DFT results

1. the gas-phase reaction Al(nPr)Cl2 → AlCl2 + nPr: ωB97M(2)//PBE0-D3(BJ) (remark: not checked against measurements) bond dissociation enthalpy at 298 K 335.8 kJ/mol
2. the gas-phase reaction MnCl → Mn + Cl: CCSD(T)//PBE0-D3(BJ) bond dissociation enthalpy at 298 K 333.4 kJ/mol
3. gas-phase reaction MoCl5(PH3) → MoCl5 + PH3: CCSD(T)//PBE0-D3(BJ) bond dissociation enthalpy at 298 K 64.9 kJ/mol
4. the gas-phase reaction TiF → Ti + F: ωB97M(2)//PBE0-D3(BJ) (remark: a ground state's spin is unsure) bond dissociation enthalpy at 298 K 556.4 kJ/mol